RPBE on r2SCAN geometries gives Sc migration by the vacancy mechanism in Mo3Al (Pm-3n) (on Mo's site, paired with a vacancy of Mo) (remark: not checked against measurements) a solute–vacancy binding energy (positive = attractive) of 0.77 eV.